Simulation summary

At the r2SCAN ΔSCF on r2SCAN+rVV10 geometries level, a surface N atom (bonded to 2 Si, and to Si of the adsorbate; 0.2 Å below the adsorbate-free surface's top heavy atom) beside reacted SiH2(NEt2)2 (split into C8H21N2Si (on N and Si) and H (on Si)) on adsorbate-free β-Si₃N₄(0001) (adsorbed at a surface density of 0.67 × 10¹⁴ per cm²) (remark: its lab check passed, but had no case like this; the surface is metastable, as it has a lower form; other products may be lower) shows a binding energy Eb of the nitrogen 1s level with respect to the vacuum level of the surface without adsorbates (calibrated to one measured line) of 403.34 eV, a N 1s CLS relative to the substrate component of 0.71 eV, an initial-state contribution to the substrate-referenced nitrogen 1s binding-energy shift of 0.65 eV and a N 1s final-state shift vs. the substrate line of 0.06 eV.